1. BaPbSn2O6 (Amm2): optB88-vdW V/N 14.7 Å³ per atom
2. Ti2Pd2GeSi (Pmn21): DFT (PBE) V/N 15.4 Å³ per atom
3. Fe6Zn2CSe (P4/mmm): MACE-MPA-0 (machine-learned potential) V/N 13.5 Å³ per atom
4. Ti2NbMoS8 (C2/m), (100) plane strained biaxially by +1%: GFN1-xTB (tight binding) V/N 17.6 Å³ per atom
5. Ge3Hf3N8 (P-6): DFT (PBEsol) V/N 14.6 Å³ per atom
6. YIn2Al2N5 (Cm), under uniaxial strain of +1% in the [010] direction: CHGNet 0.3.0+D3(BJ) (machine-learned potential) V/N 13.8 Å³ per atom
7. La2TiFeO6 (P4/mmm): DFT (PBE) V/N 12.1 Å³ per atom
8. B2 PtAl (Pm-3m): MS2 V/N 14.3 Å³ per atom
9. Au2PdSn (Fm-3m): DFT (PBEsol) V/N 17.5 Å³ per atom
10. CdFeOS (R3m), -1% uniaxial strain along [0001]: DFT (PBEsol) V/N 13.9 Å³ per atom
11. GaAlN2 (P3m1): RPBE V/N 11.7 Å³ per atom
12. TiNbGe2Si2 (C2): DFT (PBEsol) V/N 14.9 Å³ per atom